Relaxed structures from a DFT study of Ge on Si's site near the interface of SiO2 on Si0.75Ge0.25(001) strained to Si

They can include metastable forms and reference structures, such as a clean host or a free molecule. Learned potentials proposed many of the starting structures, and made any amorphous part.

A periodic cell (Ge21H6O69Si112), relaxed in HSE06:
208
Lattice="10.8886 0 0 0 10.8886 0 0.5327 0.1803 30.2467" pbc="T T T"
H 2.29 2.257 0.011
O 2.791 8.208 0.194
O 8.34 2.689 0.269
Si 4.59 3.825 0.313
Si 1.583 7.174 0.646
Si 3.947 9.291 0.659
Si 1.439 1.314 0.764
Si 7.296 1.511 0.765
Si 9.459 3.773 0.814
O 3.208 4.467 0.836
Si 7.488 7.398 0.752
Si 9.17 9.155 0.773
Si 8.33 5.522 1.948
Si 5.596 8.179 1.948
Si 5.682 2.669 2.005
Si 2.621 5.522 1.969
Si 0.054 8.248 2.026
Si 2.833 10.856 2.044
Si 8.305 10.843 2.138
Si 0.082 2.623 2.156
Si 4.194 1.389 3.338
Si 6.963 4.144 3.332
Si 4.2 6.769 3.271
Si 1.422 4.096 3.41
Si 9.669 6.804 3.393
Si 1.457 9.534 3.409
Si 6.838 9.543 3.419
Si 9.64 1.294 3.508
Si 2.861 2.77 4.718
Si 8.29 2.761 4.738
Ge 5.526 5.424 4.733
Si 2.864 8.15 4.682
Si 8.274 8.185 4.722
Ge 10.962 5.428 4.828
Ge 5.496 10.908 4.8
Ge 0.113 10.833 4.867
Ge 6.925 6.826 6.145
Ge 1.515 1.402 6.166
Ge 6.932 1.41 6.163
Si 9.602 4.05 6.197
Si 4.183 4.072 6.161
Ge 1.523 6.827 6.158
Si 4.139 9.496 6.151
Si 9.593 9.475 6.196
Si 5.542 2.75 7.543
Si 2.86 5.434 7.549
Si 8.27 5.425 7.538
Si 5.527 8.185 7.528
Si 10.989 8.158 7.538
Si 2.832 10.869 7.54
Si 8.28 10.884 7.545
Si 10.989 2.726 7.556
Si 4.179 1.377 8.865
Si 9.622 1.366 8.915
Si 1.495 4.063 8.891
Si 6.925 4.076 8.907
Si 4.188 6.826 8.911
Si 9.636 6.787 8.876
Si 1.462 9.514 8.89
Si 6.902 9.529 8.886
Si 8.282 8.159 10.209
Si 2.869 2.732 10.258
Si 8.284 2.741 10.287
Ge 5.552 5.434 10.291
Ge 10.991 5.404 10.266
Si 2.833 8.197 10.27
Ge 5.514 10.904 10.264
Ge 10.979 10.858 10.293
Si 9.58 9.466 11.636
Ge 1.524 1.365 11.67
Ge 6.879 1.409 11.7
Si 4.198 4.059 11.685
Si 9.642 4.059 11.692
Ge 1.499 6.79 11.671
Ge 6.964 6.828 11.685
Si 4.15 9.562 11.672
Si 11.027 2.714 13.028
Si 10.921 8.106 13
Si 5.542 8.232 12.98
Si 8.214 10.813 12.978
Si 2.899 5.426 13.056
Si 8.322 5.425 13.08
Si 2.847 10.897 13.123
Si 5.517 2.776 13.15
Si 9.604 1.281 14.23
Si 1.41 9.43 14.307
Si 1.54 4.05 14.384
Si 4.259 6.879 14.352
Si 6.861 9.52 14.411
Si 4.168 1.409 14.548
Si 6.961 4.128 14.48
Si 9.626 6.799 14.479
Si 10.884 10.748 15.575
Si 8.361 2.642 15.664
Si 2.803 8.153 15.679
Ge 11.077 5.409 15.78
Ge 5.762 5.737 15.821
Si 8.242 8.207 15.783
Si 3.005 2.968 15.919
Ge 5.564 10.905 15.89
O 1.045 0.866 16.324
Si 10.058 3.619 16.936
Si 7.29 1.156 17.12
Si 4.196 4.591 17.053
Si 1.808 6.563 17.083
Si 3.95 9.597 17.088
Si 9.395 9.743 17.062
Si 0.79 2.02 17.43
O 2.297 2.63 17.413
Ge 6.92 7.172 17.488
O 3.016 5.595 17.612
O 8.357 10.899 17.613
H 3.015 10.525 17.778
O 5.011 3.97 18.315
H 9.615 3.996 18.288
O 6.798 2.015 18.412
O 1.094 7.213 18.387
O 9.981 8.952 18.371
Si 5.321 8.552 18.621
O 11.18 1.293 18.779
Si 6.308 3.402 19.081
O 7.534 4.471 19.125
O 9.592 6.412 19.148
Si 10.629 7.668 19.127
Si 8.014 6.018 19.349
O 5.918 9.841 19.459
O 4.742 7.524 19.767
Si 10.925 1.262 20.367
O 5.83 3.098 20.574
O 11.06 8.142 20.606
O 9.341 1.185 20.744
O 7.766 6.332 20.93
O 0.719 10.781 20.912
O 4.673 0.773 21.044
O 0.676 2.604 20.96
Si 5.653 10.386 20.967
O 3.267 2.949 21.267
Si 4.58 7.645 21.381
Si 4.731 2.334 21.469
Si 10.971 9.441 21.562
O 7.066 10.852 21.563
O 1.614 4.947 21.706
Si 8.616 0.227 21.844
Si 1.804 3.329 21.85
O 3.069 7.234 21.759
O 4.954 9.173 21.789
O 9.394 9.7 21.834
O 5.557 6.646 22.18
Si 7.062 6.103 22.376
Si 2.35 6.064 22.615
O 7.06 4.542 22.821
O 0.862 9.177 22.939
O 5.258 2.54 22.984
O 8.757 0.901 23.292
O 1.569 2.789 23.348
O 3.474 5.253 23.435
O 7.766 6.968 23.547
O 1.343 6.72 23.685
Si 6.269 3.508 23.8
H 2.036 3.175 24.093
Si 0.702 8.124 24.149
O 10.039 7.882 24.426
O 7.26 2.559 24.644
Si 8.133 1.204 24.739
O 5.436 4.403 24.849
Si 3.994 5.102 24.948
Si 8.645 7.254 24.873
O 7.236 10.818 25.22
O 1.399 8.7 25.466
O 2.885 4.138 25.635
O 8.893 5.848 25.647
O 4.107 6.557 25.625
O 9.383 1.477 25.722
O 7.966 8.342 25.868
O 5.461 8.84 25.965
H 2.888 10.65 26.077
Si 6.917 9.539 26.171
O 0.81 2.737 26.408
Si 2.179 9.495 26.634
Si 4.564 7.687 26.687
Si 10.201 2.284 26.848
Si 2.096 3.574 26.927
Si 9.046 5.243 27.138
O 9.395 3.658 27.174
O 3.253 8.437 27.272
O 5.298 4.251 27.528
O 1.111 10.014 27.737
O 6.974 10.091 27.701
O 3.05 2.605 27.783
O 1.663 4.85 27.817
O 5.411 6.908 27.843
O 5.426 1.36 27.934
O 7.647 5.479 27.887
O 10.222 6.073 27.906
O 10.356 1.24 28.084
Si 6.083 5.48 28.233
Ge 4.654 2.857 28.468
Si 6.193 0.181 28.729
Si 0.597 5.564 28.785
Si 11.115 10.873 28.778
O 10.058 9.87 29.497
O 1.348 6.762 29.566
H 7.73 7.339 29.568
O 5.133 10.187 29.59
O 7.259 0.891 29.716
O 10.908 4.467 29.82
O 5.983 5.205 29.848
O 1.166 0.556 29.953

A periodic cell (Ge20H6O69Si113), relaxed in r2SCAN:
208
Lattice="10.8886 0 0 0 10.8886 0 0.5327 0.1803 30.2467" pbc="T T T"
O 8.338 2.684 0.241
Si 4.518 3.766 0.217
O 2.777 8.22 0.166
Si 1.578 7.178 0.635
Si 3.931 9.305 0.645
Si 7.473 7.391 0.724
Si 1.434 1.31 0.755
Si 7.287 1.516 0.763
Si 9.456 3.77 0.794
O 3.155 4.444 0.788
Si 9.152 9.147 0.759
Si 2.616 5.506 1.934
Si 8.32 5.519 1.925
Si 5.587 8.183 1.925
Si 5.644 2.684 1.959
Si 0.044 8.249 2.015
Si 2.828 10.862 2.045
Si 0.079 2.625 2.145
Si 8.302 10.844 2.129
Si 4.193 6.759 3.245
Si 4.201 1.392 3.329
Si 6.945 4.134 3.303
Si 1.421 4.098 3.399
Si 9.661 6.798 3.381
Si 1.449 9.534 3.402
Si 6.833 9.541 3.407
Si 9.639 1.292 3.501
Si 2.859 2.768 4.709
Si 8.278 2.76 4.724
Ge 5.523 5.423 4.716
Si 2.858 8.142 4.668
Si 8.269 8.181 4.715
Ge 10.957 5.425 4.818
Ge 5.494 10.905 4.793
Ge 0.111 10.834 4.864
Ge 6.92 6.821 6.137
Si 4.136 9.491 6.142
Ge 1.514 1.401 6.161
Ge 6.928 1.408 6.157
Si 9.596 4.047 6.187
Si 4.182 4.074 6.151
Ge 1.518 6.825 6.15
Si 9.59 9.474 6.19
Si 5.54 2.749 7.539
Si 2.856 5.433 7.544
Si 8.266 5.424 7.534
Si 5.524 8.181 7.523
Si 10.988 8.156 7.537
Si 2.83 10.868 7.535
Si 8.277 10.884 7.543
Si 10.986 2.724 7.551
Si 4.177 1.375 8.866
Si 9.622 1.363 8.917
Si 1.491 4.061 8.89
Si 6.922 4.076 8.909
Si 4.186 6.823 8.911
Si 9.634 6.785 8.878
Si 1.461 9.514 8.893
Si 6.899 9.527 8.886
Si 8.28 8.158 10.215
Si 2.866 2.731 10.263
Si 8.284 2.741 10.292
Ge 5.55 5.433 10.297
Ge 10.989 5.4 10.27
Si 2.834 8.196 10.275
Ge 5.511 10.902 10.267
Ge 10.979 10.858 10.3
Si 9.579 9.467 11.645
Ge 1.522 1.366 11.679
Ge 6.878 1.409 11.701
Si 4.197 4.06 11.694
Si 9.643 4.058 11.702
Ge 1.498 6.788 11.673
Ge 6.963 6.826 11.693
Si 4.152 9.561 11.681
Si 11.028 2.714 13.046
Si 10.922 8.1 13.006
Si 5.546 8.232 12.995
Si 8.21 10.819 12.987
Si 2.896 5.428 13.067
Si 8.322 5.427 13.093
Si 2.846 10.899 13.133
Si 5.521 2.775 13.159
Si 9.596 1.282 14.248
Si 1.407 9.426 14.313
Si 1.541 4.054 14.406
Si 4.26 6.88 14.367
Si 6.866 9.525 14.43
Si 6.964 4.129 14.498
Si 9.633 6.797 14.497
Si 4.173 1.411 14.561
Si 10.888 10.749 15.586
Si 8.362 2.645 15.696
Si 2.8 8.155 15.693
Ge 11.078 5.409 15.813
Ge 5.763 5.737 15.839
Si 8.261 8.219 15.802
Si 3.019 2.973 15.937
Ge 5.565 10.91 15.912
O 1.065 0.889 16.293
Si 10.063 3.616 16.974
Si 4.203 4.598 17.079
Si 1.81 6.571 17.109
Si 3.944 9.601 17.102
Si 9.41 9.754 17.096
Si 7.289 1.158 17.151
Si 0.803 2.012 17.433
O 2.311 2.628 17.437
Ge 6.928 7.181 17.494
O 3.021 5.602 17.642
O 8.36 10.903 17.651
H 3.008 10.525 17.801
H 9.636 3.975 18.338
O 5.009 3.976 18.35
O 1.108 7.225 18.421
O 9.988 8.97 18.418
O 6.797 2.011 18.452
Si 5.327 8.554 18.623
O 11.199 1.231 18.759
Si 6.314 3.41 19.108
O 7.54 4.48 19.142
O 9.598 6.413 19.161
Si 10.635 7.672 19.157
Si 8.014 6.032 19.357
O 5.921 9.849 19.464
O 4.755 7.518 19.772
Si 10.937 1.237 20.348
O 5.847 3.118 20.611
O 9.349 1.166 20.716
O 11.055 8.126 20.65
O 0.69 2.594 20.915
O 7.76 6.359 20.94
O 0.733 10.77 20.929
Si 5.657 10.391 20.975
O 4.683 0.784 21.063
O 3.276 2.955 21.292
Si 4.577 7.645 21.385
Si 4.744 2.345 21.496
Si 10.981 9.437 21.595
O 7.074 10.848 21.575
O 1.6 4.951 21.662
Si 8.624 0.238 21.844
Si 1.794 3.333 21.827
O 3.057 7.244 21.752
O 4.954 9.174 21.795
O 9.407 9.711 21.884
O 5.54 6.638 22.197
Si 7.057 6.12 22.387
Si 2.335 6.058 22.586
O 7.082 4.556 22.837
O 5.272 2.55 23.016
O 0.885 9.174 22.968
O 8.757 0.969 23.268
O 1.518 2.809 23.329
O 3.464 5.227 23.393
O 7.745 7.003 23.559
O 1.33 6.693 23.675
Si 6.287 3.529 23.822
H 2.012 3.173 24.071
Si 0.709 8.102 24.162
O 10.039 7.884 24.435
Si 8.149 1.225 24.733
O 7.272 2.587 24.688
O 5.443 4.443 24.856
Si 3.982 5.114 24.909
Si 8.636 7.268 24.884
O 7.247 10.824 25.181
O 1.417 8.644 25.49
O 2.892 4.136 25.613
O 8.872 5.848 25.641
O 4.059 6.577 25.578
O 9.414 1.466 25.711
O 7.973 8.359 25.894
O 5.463 8.832 25.929
Si 6.908 9.557 26.149
H 2.883 10.625 26.069
O 0.867 2.686 26.438
Si 2.187 9.47 26.646
Si 4.567 7.676 26.656
Si 10.232 2.266 26.847
Si 2.123 3.586 26.923
O 9.443 3.656 27.145
Si 9.056 5.233 27.127
O 3.28 8.433 27.289
O 5.332 4.167 27.549
O 1.116 10.001 27.74
O 6.916 10.155 27.662
O 3.155 2.691 27.787
O 1.664 4.862 27.795
O 5.421 6.853 27.775
O 7.656 5.422 27.891
O 10.221 6.084 27.889
O 5.41 1.468 28.025
O 10.355 1.228 28.091
Si 6.093 5.445 28.235
Si 4.671 2.883 28.357
Si 6.17 0.218 28.738
Si 0.595 5.57 28.772
Si 11.108 10.851 28.782
O 1.342 6.774 29.545
H 7.715 7.34 29.536
O 10.035 9.846 29.472
O 5.092 10.216 29.563
O 7.28 0.865 29.711
O 10.91 4.456 29.791
O 5.943 5.207 29.842
O 1.153 0.52 29.969
H 2.803 2.414 30.209

A periodic cell (Ge41H12O138Si225), relaxed in HSE06:
416
Lattice="10.8886 10.8886 0 -10.8886 10.8886 0 0.5327 0.1803 30.2467" pbc="T T T"
H -8.567 13.123 0.026
O -8.056 8.169 0.185
O 2.787 8.236 0.186
O -2.537 2.706 0.272
O -2.565 13.583 0.276
Si -6.31 14.731 0.318
Si 1.576 7.204 0.642
Si 3.934 9.335 0.64
Si 4.426 14.997 0.635
Si 1.679 17.962 0.62
Si -6.926 9.274 0.667
Si 1.29 12.173 0.717
Si -1.409 3.776 0.827
O 3.192 4.497 0.81
Si -3.422 7.363 0.784
Si -1.766 9.124 0.756
Si -9.439 12.188 0.768
Si -3.612 12.407 0.766
Si 7.278 12.448 0.779
Si -1.454 14.666 0.841
Si -3.4 18.297 0.755
Si -1.681 20.031 0.775
Si 5.593 8.21 1.931
Si 2.839 16.287 1.866
Si -2.538 5.513 1.982
Si 2.618 5.545 1.96
Si -5.289 8.171 1.975
Si 0.045 8.283 2.009
Si -8.052 10.834 2.047
Si 2.83 10.941 1.987
Si -5.225 13.566 2.01
Si -2.579 16.417 1.96
Si 0.111 19.062 1.994
Si -2.592 10.838 2.12
Si 8.315 10.856 2.124
Si 5.701 13.652 2.056
Si 0.103 2.62 2.161
Si 0.053 13.503 2.177
Si -6.675 6.757 3.282
Si 4.203 6.791 3.254
Si -6.7 12.272 3.338
Si 4.223 12.302 3.329
Si -3.941 15.034 3.337
Si 1.512 14.951 3.322
Si -3.873 4.145 3.399
Si 1.436 4.105 3.406
Si -1.197 6.825 3.392
Si -4.041 9.549 3.423
Si 6.862 9.547 3.406
Si 1.469 9.586 3.364
Si -1.2 17.678 3.382
Si 1.469 20.385 3.397
Si -1.274 12.178 3.518
Si 9.654 12.181 3.507
Si -8.009 8.137 4.692
Si -2.602 8.192 4.73
Si 2.862 8.18 4.659
Si 2.88 13.646 4.722
Si -8.025 13.658 4.722
Si -2.613 13.651 4.747
Ge -5.367 16.333 4.727
Si -2.593 19.069 4.713
Si -2.559 2.753 4.777
Ge 0.09 5.439 4.825
Ge -5.385 10.915 4.8
Ge 5.514 10.91 4.782
Ge 0.143 16.291 4.757
Ge 5.551 16.324 4.754
Ge 0.129 21.706 4.847
Ge 0.121 10.843 4.857
Ge 1.535 6.844 6.147
Si -6.734 9.498 6.148
Si 4.154 9.506 6.133
Ge -3.951 17.716 6.137
Ge 1.531 17.697 6.15
Si -1.253 4.06 6.211
Ge -3.95 6.838 6.161
Si -1.278 9.485 6.193
Ge -9.37 12.279 6.16
Ge -3.961 12.302 6.176
Ge 1.52 12.292 6.166
Ge 6.939 12.292 6.168
Si -1.244 14.944 6.153
Si -6.699 14.971 6.154
Si 4.198 14.964 6.159
Si -1.28 20.364 6.189
Si -2.601 5.428 7.546
Si 2.87 5.445 7.545
Si -5.351 8.196 7.538
Si 0.11 8.164 7.539
Si 5.537 8.192 7.519
Si -8.043 10.867 7.539
Si -2.597 10.888 7.547
Si 2.847 10.87 7.534
Si 8.293 10.879 7.546
Si 5.553 13.641 7.546
Si -5.345 13.651 7.548
Si -2.585 16.311 7.513
Si 0.111 19.039 7.53
Si 0.121 2.726 7.564
Si 0.108 13.622 7.551
Si 2.874 16.32 7.553
Si 1.514 4.067 8.891
Si -1.241 6.795 8.881
Si 4.2 6.835 8.905
Si -3.972 9.536 8.893
Si 1.479 9.516 8.887
Si 6.914 9.527 8.886
Si -6.706 12.272 8.865
Si -1.258 12.264 8.913
Si 4.186 12.269 8.864
Si 9.631 12.257 8.915
Si -3.937 14.969 8.892
Si 1.506 14.951 8.891
Si 6.939 14.965 8.907
Si -1.244 17.677 8.872
Si 4.196 17.72 8.912
Si 1.475 20.395 8.883
Si -2.597 8.162 10.22
Si -2.599 19.044 10.215
Ge 0.116 5.409 10.266
Si 2.844 8.199 10.275
Ge -5.363 10.916 10.266
Ge 0.106 10.866 10.286
Ge 5.526 10.91 10.263
Si -8.009 13.624 10.267
Si -2.596 13.634 10.293
Si 2.876 13.619 10.265
Si 8.292 13.63 10.295
Ge -5.313 16.33 10.279
Ge 0.115 16.298 10.267
Ge 5.566 16.328 10.29
Si 2.84 19.085 10.28
Ge 0.105 21.745 10.286
Si -1.292 9.477 11.633
Si 9.594 9.47 11.633
Si -1.237 4.065 11.69
Ge -3.917 6.829 11.692
Ge 1.51 6.792 11.677
Si -6.729 9.57 11.669
Si 4.16 9.57 11.67
Ge -9.359 12.253 11.669
Ge -4.001 12.305 11.708
Ge 1.531 12.254 11.675
Ge 6.885 12.301 11.707
Si -6.668 14.956 11.677
Si -1.236 14.954 11.692
Si 4.209 14.953 11.682
Ge -3.916 17.716 11.692
Ge 1.506 17.68 11.683
Si 0.143 2.716 13.028
Si 0.042 8.114 13.004
Si -5.344 8.237 12.986
Si 5.545 8.237 12.984
Si -2.662 10.817 12.982
Si 8.226 10.815 12.979
Si 0.144 13.606 13.035
Si 0.04 19.001 13.01
Si -2.558 5.426 13.085
Si 2.915 5.424 13.058
Si -8.033 10.9 13.125
Si 2.856 10.899 13.128
Si -2.556 16.315 13.087
Si 2.909 16.31 13.066
Si -5.363 13.676 13.159
Si 5.52 13.672 13.158
Si -1.278 12.174 14.237
Si 9.61 12.175 14.233
Si 1.421 9.435 14.312
Si 1.421 20.327 14.313
Si 1.552 4.046 14.383
Si 4.261 6.885 14.356
Si -4.016 9.523 14.413
Si 6.871 9.524 14.41
Si 1.548 14.934 14.397
Si 4.261 17.772 14.357
Si -1.253 6.804 14.478
Si -6.717 12.306 14.549
Si -3.915 15.021 14.49
Si 6.969 15.02 14.486
Si -1.254 17.69 14.487
Si 4.169 12.305 14.553
Si 0.007 10.755 15.582
Si 10.896 10.761 15.581
Si 2.808 8.157 15.692
Si -2.514 13.532 15.678
Si 8.37 13.533 15.672
Si 2.809 19.046 15.692
Ge 0.202 5.412 15.775
Ge -5.122 5.744 15.831
Ge 5.77 5.749 15.828
Si -2.635 8.212 15.793
Si 8.25 8.216 15.792
Ge 0.198 16.298 15.792
Si 3.011 2.972 15.927
Ge -5.314 10.914 15.889
Ge 5.574 10.912 15.889
Si 3.007 13.855 15.941
O 1.056 0.891 16.316
O 1.06 11.775 16.31
Si -0.823 3.631 16.939
Si -0.819 14.508 16.956
Si 4.203 4.603 17.058
Si 1.809 6.567 17.092
Si -6.928 9.61 17.089
Si 3.959 9.61 17.09
Si -1.483 9.751 17.074
Si 9.403 9.757 17.066
Si -3.593 12.051 17.127
Si 7.293 12.053 17.125
Si 4.2 15.489 17.068
Si 1.811 17.46 17.097
Si 0.798 2.034 17.434
O 2.306 2.642 17.426
Si 0.798 12.902 17.443
O 2.305 13.515 17.44
Ge -3.958 7.177 17.499
Ge 6.925 7.185 17.497
O 3.02 5.602 17.621
O -2.525 10.905 17.622
O 8.364 10.911 17.62
O 3.019 16.492 17.627
H -7.864 10.538 17.778
H 3.022 10.54 17.775
H -1.271 4.017 18.288
O -5.871 14.867 18.319
H -1.265 14.885 18.308
O 5.014 14.872 18.333
O 1.087 7.207 18.398
O -0.905 8.957 18.386
O -4.083 12.914 18.419
O 6.798 12.913 18.417
O 1.1 18.115 18.403
O -0.901 19.856 18.377
Si -5.554 8.568 18.618
Si 5.324 8.566 18.624
O 0.298 1.296 18.778
O 0.296 12.135 18.773
O -3.352 4.475 19.148
Si -0.26 7.673 19.144
Si -4.572 14.304 19.084
Si 6.31 14.296 19.095
O -3.347 15.374 19.129
Si -0.257 18.573 19.136
O -1.303 6.422 19.186
O -1.293 17.315 19.157
Si -2.88 6.023 19.377
Si -2.87 16.92 19.358
O -4.962 9.859 19.459
O 5.921 9.855 19.463
O -6.13 7.54 19.766
O 4.742 7.541 19.772
Si 0.039 1.281 20.365
Si 0.029 12.141 20.362
O 0.177 8.151 20.623
O -5.05 14.009 20.58
O 5.828 13.987 20.587
O 0.158 19.054 20.619
O -1.554 12.075 20.742
O 9.344 12.102 20.742
O 0.684 2.627 20.947
O -10.173 10.803 20.924
O 0.667 13.504 20.912
O -3.116 17.231 20.942
O -3.141 6.325 20.962
Si -5.245 10.412 20.96
Si 5.652 10.404 20.967
O 0.707 10.788 20.954
O -6.223 11.689 21.025
O 4.655 11.668 21.042
O 3.252 13.85 21.248
O -7.616 13.866 21.271
Si -6.318 7.676 21.374
Si 4.585 7.662 21.386
Si -6.154 13.245 21.466
Si 4.712 13.229 21.466
Si 0.06 9.442 21.586
O -3.838 10.878 21.573
O 7.061 10.889 21.559
O 1.596 15.859 21.645
Si 0.071 20.356 21.572
O 1.617 4.97 21.705
O 3.051 18.153 21.725
Si 1.805 3.352 21.845
O 3.072 7.256 21.769
O -5.959 9.206 21.78
O 4.965 9.187 21.797
O -1.522 9.698 21.828
Si -2.284 11.123 21.844
Si 8.61 11.155 21.844
Si 1.782 14.241 21.805
O 9.386 9.738 21.851
O -5.349 6.692 22.201
O 5.558 6.658 22.181
Si -3.857 6.118 22.404
Si -3.827 17.004 22.385
Si 2.359 6.079 22.618
Si 2.326 16.975 22.559
O -3.829 15.444 22.832
O -3.899 4.562 22.865
O 0.799 9.169 22.984
O -5.625 13.435 22.983
O 5.215 13.431 22.991
O 0.847 20.084 22.951
O 1.561 2.807 23.341
O -2.131 11.79 23.296
O 8.736 11.85 23.285
O 1.523 13.718 23.306
O 3.485 5.262 23.431
O 3.461 16.156 23.367
O -3.144 6.964 23.585
O 1.322 17.613 23.644
O -3.135 17.871 23.564
O 1.361 6.723 23.701
Si -4.62 14.404 23.804
Si 6.208 14.398 23.827
H 2.031 3.188 24.087
H 1.967 14.132 24.051
Si 0.691 19.012 24.143
Si 0.681 8.1 24.184
O -0.858 18.773 24.439
O -0.852 7.786 24.489
O -3.623 13.457 24.645
Si -2.773 12.088 24.737
Si 8.11 12.117 24.738
O 7.205 13.456 24.671
Si 3.991 5.108 24.949
Si -2.282 7.236 24.925
O -5.46 15.288 24.858
O 5.341 15.257 24.89
Si 3.925 16.017 24.895
Si -2.255 18.152 24.89
O -3.695 10.824 25.197
O 7.229 10.821 25.194
O 1.375 8.688 25.498
O 1.402 19.562 25.463
O 2.87 4.154 25.63
O 4.112 6.561 25.629
O 2.76 15.104 25.564
O 4.054 17.468 25.571
O -2.129 5.843 25.748
O -1.536 12.324 25.748
O 9.353 12.395 25.727
O -2.007 16.74 25.657
O -2.926 8.375 25.882
O 7.959 8.357 25.888
O -5.439 8.828 25.954
O 5.454 8.855 25.982
H -8.007 10.636 26.057
H 2.848 10.643 26.127
Si -3.997 9.554 26.165
Si 6.909 9.562 26.171
O 0.779 2.768 26.412
O 0.797 13.562 26.397
Si -8.715 9.486 26.626
Si -6.348 7.675 26.657
Si 4.568 7.687 26.696
Si 2.156 9.471 26.673
Si -0.711 2.296 26.862
Si 2.064 3.613 26.924
Si -0.705 13.132 26.862
Si 2.068 14.438 26.86
Si -1.833 16.114 27.138
O -1.529 3.654 27.224
Si -1.915 5.23 27.229
O -1.486 14.526 27.168
O -7.641 8.431 27.269
O 3.251 8.422 27.287
O -5.583 15.144 27.534
O 3.16 13.486 27.566
O -3.947 10.121 27.687
O 6.953 10.174 27.68
O 5.306 15.05 27.66
O 1.109 20.905 27.724
O 1.616 4.906 27.781
O -5.515 6.845 27.781
O 5.432 6.91 27.841
O 1.092 9.974 27.789
O -7.874 13.548 27.8
O -5.519 12.253 27.947
O 1.669 15.626 27.868
O -3.223 16.353 27.904
O -0.627 16.929 27.879
O -3.295 5.405 28.041
O -0.733 6.08 27.965
O 5.422 12.35 27.991
O -0.539 1.232 28.076
O -0.532 12.098 28.106
Si -4.792 16.367 28.24
Si 4.6 13.713 28.255
Si 6.018 16.353 28.333
Ge -6.261 13.766 28.478
Si -4.722 11.086 28.73
Si 6.181 11.124 28.739
Si 0.573 5.589 28.796
Si 0.137 10.788 28.805
Si 11.118 10.871 28.774
Si 0.609 16.411 28.791
O -0.968 9.774 29.432
O 10.068 9.861 29.492
O 1.41 17.599 29.534
O 1.337 6.788 29.563
H -3.185 7.309 29.601
O -5.75 10.179 29.599
O 5.109 10.221 29.553
H -3.14 18.229 29.569
O -3.652 11.811 29.702
O 7.245 11.813 29.732
O 0.046 4.473 29.836
O 4.428 14.018 29.838
O -0.008 15.367 29.847
O -9.716 11.449 29.942
O -4.898 16.099 29.855
O 5.776 16.258 29.94
H 2.373 13.298 29.991
O 0.966 11.253 30.108
